Calculated properties

one hafnium atom incorporated on the ruthenium sublattice of RuAl at 2.1 Å below the Al/Ru-terminated (110) face
functional: rev-vdW-DF2
height of Hf above the clean surface's top atoms: -1.83 Å
displacement of Hf from the lattice site: 0.28 Å
distance from Hf to the nearest Ru: 2.59 Å
distance from Hf to the nearest Al: 2.75 Å
Bader charge of Hf: 1.17 e
largest displacement of a host atom: 0.49 Å